Zn4Cu4As3P (I4mm) by DFT-PBEsol → B_0 103 GPa
Cd6TeSe5 (Cm) by DFT-PBEsol → B_0 50 GPa
HfAu3S4 (P-43m) by hybrid DFT (HSE06) → B_0 28 GPa
CoNiPd (Imm2) by EAM (force field) → B_0 163 GPa
Nb4RuAlN2 (P-6m2) by PET-MAD-S 1.6 (machine-learned potential) → B_0 204 GPa
MgPt6Pd (Fm-3m) by EAM (force field) → B_0 255 GPa
BaGa2O4 (I41/a) by HISS+SOC → B_0 117 GPa
In3Ga2As2P3 (R3m) by PET-MAD-S 1.6+D3(BJ) (machine-learned potential) → B_0 67 GPa
RbCa2TaO5 (Immm) by PET-OMat-S (machine-learned potential) → B_0 108 GPa
GaAlSe2 (Pnma) by DFT-PBEsol → B_0 36 GPa
NbVN2 (Pmc21) by SevenNet-0 (machine-learned potential) → B_0 301 GPa
BiInSe3 (P21/m) by DFT-PBEsol → B_0 34 GPa
RhPtGe (F-43m) by PET-OMat-S (machine-learned potential) → B_0 176 GPa
CuGeAsSe (R3m) by SevenNet-l3i5 (machine-learned potential) → B_0 55 GPa
Ba2CdH6 (Fm-3m) by hybrid DFT (HSE06) → B_0 36 GPa
AlAgCu2 (P4mm) by DFT-PBEsol → B_0 135 GPa